Simulation summary

Formula & System & Method & Remark & Result \\
\hline
Ni(111) (clean surface) & O atom (in ClMoO2; bonded to Mo, and to 2 Ni of the surface) of reacted MoO2Cl2 (split into ClMoO2 (on Ni) and Cl (on Ni)), coverage 1.20 per nm² & PBEsol ΔSCF on r2SCAN+rVV10 geometries & not checked against measurements; other products may be lower & ΔBE(O 1s) vs. O bonded to Mo in MoO$_{2}$Cl$_{2}$(g) (adsorbate-free surface work function Φ added) -2.65 eV \\
InGaZnO$_{4}$ (amorphous, low density, 4.75 g/cm³) & O atom (neighbours Zn at 1.90 Å (which has 4 O), Zn at 1.95 Å (4 O), In at 2.08 Å (5 O), Zn at 2.15 Å (3 O); 3.63 Å from the defect) at an O vacancy with one H 4.3 Å away (charge +1; as H on metal; the missing O was bonded to 2 In and 1 Ga; the metals nearest to the vacant site are Ga at 1.9 Å, In at 2.4 Å, In at 2.9 Å, Zn at 3.3 Å and Zn at 4.0 Å) & HSE06 ΔSCF on r2SCAN geometries & not checked against measurements; a learned potential made the glass; without the cell's charged background, about 0.2 eV higher per unit of positive charge & core-electron binding energy shift ΔCEBE of O 1s from the O mean in the defect-free film -0.23 eV \\